With vdW-DF2, we obtain for CoNi<sub>2</sub>Si<sub>4</sub>W<sub>2</sub> (space group Imm2) a density of states within about 0.4 eV of the Fermi energy of 0.592 states/eV per atom.
Calculations on Au substituting for In in Ag9ZnIn2 (space group P4/mmm) (1 in 4) with HISS yield a density of states within about 0.4 eV of the Fermi energy of 0.234 states/eV per atom.
With rev-vdW-DF2, we obtain for Ag<sub>3</sub>Ba<sub>2</sub>PdSb<sub>4</sub> (space group P-4m2) a density of states within about 0.4 eV of the Fermi energy of 0.414 states/eV per atom.
Calculations on AlIn<sub>2</sub>MgSr (space group I-4m2) with HSE06 yield a density of states within about 0.4 eV of the Fermi energy of 0.220 states/eV per atom.
With HSE06, we obtain for CCrNNb (space group P4/mmm) a density of states within about 0.4 eV of the Fermi energy of 0.279 states/eV per atom and a highest spin magnetic moment among all atomic sites of 2.720 μ_B.
Calculations on Ti2TaCo8Al (space group Pmm2) with PBEsol yield a density of states within about 0.4 eV of the Fermi energy of 1.372 states/eV per atom and a highest spin magnetic moment among all atomic sites of 0.278 μ_B.
Calculations on substitutional Mn on the Ni site (Mn<sub>Ni</sub>) in A15 NiV<sub>3</sub> (1 out of 8) with vdW-DF3-opt2 yield a density of states within about 0.4 eV of the Fermi energy of 1.232 states/eV per atom.
With r2SCAN+rVV10, we obtain for NbMoCr2C2 (space group P4mm) a density of states within about 0.4 eV of the Fermi energy of 0.611 states/eV per atom.
With vdW-DF-C09, we obtain for a neutral Mo-on-Ir antisite in MoCr4Ir (space group F-43m) (24-atom cell) a density of states within about 0.4 eV of the Fermi energy of 1.081 states/eV per atom.
Calculations on Al<sub>12</sub>NbTi<sub>3</sub> (space group Im-3m) with N12-SX yield a density of states within about 0.4 eV of the Fermi energy of 0.460 states/eV per atom.
Calculations on Cl substituting for F (2-fold site) in PdAgF4 (space group C2/c) (1 in 16) with PBEsol (remark: doubtful: it relaxed to a cell whose proportions differ from the given one's by over 8%) yield a density of states within about 0.4 eV of the Fermi energy of 0.410 states/eV per atom.
Calculations on P substituting for C (site 1 of 2) in Nb2VCN2 (space group Pm) (1 in 4) with SOGGA11 yield a density of states within about 0.4 eV of the Fermi energy of 0.467 states/eV per atom.
Calculations on substitutional S on the O site (S<sub>O</sub>) in corundum-type O<sub>3</sub>V<sub>2</sub> (1 out of 24) with PBEsol yield a density of states within about 0.4 eV of the Fermi energy of 0.582 states/eV per atom and a highest spin magnetic moment among all atomic sites of 1.006 μ_B.
Calculations on a neutral In vacancy (site 4 of 4) in CaCu4In8 (space group C2/m) (26-atom cell) with HSE06 yield a density of states within about 0.4 eV of the Fermi energy of 0.292 states/eV per atom.
Calculations on substitutional P on the B site (P<sub>B</sub>) in B<sub>2</sub>Co<sub>2</sub>Hf (space group I4/mmm) (1 out of 10) with r2SCAN+SOC yield a density of states within about 0.4 eV of the Fermi energy of 0.388 states/eV per atom.
Calculations on ordered Hf<sub>0.5</sub>Zr<sub>0.5</sub>IrSb (space group P-42m) with vdW-DF3-opt2 yield a density of states within about 0.4 eV of the Fermi energy of 0.340 states/eV per atom and a ΔH<sub>mix</sub> relative to HfIrSb (P-42m) and ZrIrSb (P-42m) of -5.705 meV/atom.
With HSE06, we obtain for As substituting for N (site 2 of 4) in Zr7C3N4 (space group Cm) (1 in 12) a density of states within about 0.4 eV of the Fermi energy of 0.204 states/eV per atom.
With r2SCAN, we obtain for C<sub>3</sub>MoNbTa<sub>4</sub> (space group P3m1) a density of states within about 0.4 eV of the Fermi energy of 0.321 states/eV per atom.
With HISS, we obtain for Ge substituting for As (site 3 of 4) in In3Al3N2As4 (space group P3m1) (1 in 12) a density of states within about 0.4 eV of the Fermi energy of 0.093 states/eV per atom.
With PBEsol, we obtain for substitutional Li on the Ga site (Li<sub>Ga</sub>) in C<sub>2</sub>GaNb<sub>4</sub>P (space group P-6m2) (1 out of 4) a density of states within about 0.4 eV of the Fermi energy of 0.361 states/eV per atom.
Calculations on substitutional In on the Au site (In<sub>Au</sub>) in AuCa<sub>2</sub>Cu<sub>3</sub>Ge<sub>4</sub> (space group P-4m2) (1 out of 4) with SG4 yield a density of states within about 0.4 eV of the Fermi energy of 0.369 states/eV per atom.
With PBEsol, we obtain for Nb substituting for Ti in TiGa6 (space group P63/mmc) (1 in 6) a density of states within about 0.4 eV of the Fermi energy of 0.412 states/eV per atom.
Calculations on AlSr<sub>6</sub>Zn<sub>5</sub> (space group Cmmm) with PBEsol yield a density of states within about 0.4 eV of the Fermi energy of 0.664 states/eV per atom.
Calculations on Ba<sub>5</sub>Zn<sub>6</sub> (space group P-6m2) with HSE06 yield a density of states within about 0.4 eV of the Fermi energy of 0.705 states/eV per atom.
With GAM, we obtain for MoS<sub>8</sub>W<sub>2</sub>Zr (space group Pmm2) a density of states within about 0.4 eV of the Fermi energy of 0.284 states/eV per atom.
Calculations on V4MoWNi2 (space group Cmmm) with BEEF-vdW yield a density of states within about 0.4 eV of the Fermi energy of 1.227 states/eV per atom.
With PBEsol, we obtain for a neutral Ga-on-Pt antisite (site 3 of 5) in Pt12GaSn3 (space group P4/mmm) (32-atom cell) a density of states within about 0.4 eV of the Fermi energy of 0.370 states/eV per atom.
With vdW-DF3-opt2, we obtain for substitutional Na on the Si site (Na<sub>Si</sub>) in fluorite-type CoSi<sub>2</sub> (space group Fm-3m) (1 out of 16) a density of states within about 0.4 eV of the Fermi energy of 0.438 states/eV per atom.
Calculations on substitutional Cl on the Se site (Cl<sub>Se</sub>) (4-fold site) in Se<sub>4</sub>Ti<sub>3</sub> (space group P6<sub>3</sub>/m) (1 out of 16) with LDA yield a density of states within about 0.4 eV of the Fermi energy of 0.638 states/eV per atom.
With PBEsol, we obtain for Zr2Sn (space group Pnma) a density of states within about 0.4 eV of the Fermi energy of 0.867 states/eV per atom, an arithmetic mean of the Voigt and Reuss shear moduli of 53.32 GPa, a modulus of elasticity (Hill average) of 138.6 GPa, a Voigt-Reuss-Hill Poisson ratio ν<sub>VRH</sub> of 0.300, a polycrystalline longitudinal sound velocity of 4.918 km/s and a transverse sound velocity v<sub>t</sub> of the polycrystalline aggregate of 2.630 km/s.
Calculations on orthorhombic CuCoNiS4 (space group Imma, no. 74) with LDA yield a density of states within about 0.4 eV of the Fermi energy of 0.493 states/eV per atom.
With PBEsol, we obtain for substitutional Bi on the Zr site (Bi<sub>Zr</sub>) (next to 3 C and 3 N) in C<sub>3</sub>Hf<sub>5</sub>N<sub>4</sub>Zr<sub>2</sub> (space group Cm) (1 out of 6) a density of states within about 0.4 eV of the Fermi energy of 0.227 states/eV per atom.